DFT results

formula & symmetry & case & expt. & theory & result \\
\hline
D022 TaPd₃ & #139 & rhodium replacing tantalum (RhTa), 1-in-9 replacement & - & r²SCAN+SOC & mean density of states in a window of roughly ±0.4 eV centred on EF 0.448 states/eV per atom \\
Sc₂FeZnC & #12 & - & - & DFT (PBEsol) & cell volume per atom 15 Å³ per atom \\
Sr₂Rh₄AgSn₃ & #115 & neutral rhodium vacancy (VRh) (site 1 of 3), 30-atom host supercell & - & DFT (PBEsol) & mean density of states in a window of roughly ±0.4 eV centred on EF 0.532 states/eV per atom \\
rocksalt cadmium sulfide & - & - & CdS (hexagonal, P63mc): bulk modulus = 59 GPa (293 K, polycrystal average from single-crystal data) & rev-vdW-DF2 & bulk modulus B 74 GPa \\